{"formula": "the gas-phase dissociation SnMe3(OSiMe3)⁻ → SnMe3⁻ + OSiMe3", "xc": "ωB97M-V//ωB97X-D3(BJ)", "remark": "not checked against measurements; the ion is at best metastable", "energy of dissociation at 0 K [eV]": 2.57}
{"formula": "Ti(CH3CH(CH2)CH3)(N(CH3)2)2Cl adsorbed on Al-terminated γ-TiAl(110)", "xc": "rev-vdW-DF2", "adsorbate net charge from Bader charge analysis [e]": -1.78, "work function change upon adsorption at one adsorbate per 1.83 nm² [eV]": -0.47, "harmonic ν_max of the adsorbate [cm^-1]": 3029}
{"formula": "gaseous SiFClI2⁻", "case": "doublet, anion of: chlorofluorodiiodosilane", "xc": "ωB97X-D3(BJ)", "Hirshfeld N_α − N_β for the Cl atom": 0.05, "Hirshfeld ρ_s per I atom": 0.27}
{"formula": "α-cristobalite SiO2(101) with 4.9 F per nm²", "case": "etch step (*O)SiF3 + HCl(g) → *OH + SiClF3(g) (HCl breaking the last Si-O back bond; once the site has reacted with 2 HF), 1.63 nm² cell", "xc": "r2SCAN+rVV10", "E_HOMO of the reacted slab (E_vac = 0, any gas product removed) [eV]": -9.11, "E_LUMO of the reacted slab (E_vac = 0, any gas product removed) [eV]": -2.33, "change in outward dipole moment per cell after the reaction step and removal of any gaseous product, relative to the surface before the step [e Å]": -0.04}